1. FeSb2Se4 in C2/m: r2SCAN+rVV10 interlayer sliding barrier 4.04 meV/Å^2, interlayer slip barrier (harder-to-shear interface if there are two) 4.04 meV/Å^2
2. InSbSe3 in No. 11: r2SCAN+rVV10 interlayer sliding barrier 1.54 meV/Å^2, interlayer slip barrier (harder-to-shear interface if there are two) 1.54 meV/Å^2
3. Ra2N in No. 166: r2SCAN+rVV10 interlayer sliding barrier 0.15 meV/Å^2, interlayer slip barrier (harder-to-shear interface if there are two) 0.15 meV/Å^2
4. H6SiC2P2O6 in No. 173: r2SCAN+rVV10 interlayer sliding barrier 0.20 meV/Å^2, interlayer slip barrier (harder-to-shear interface if there are two) 0.20 meV/Å^2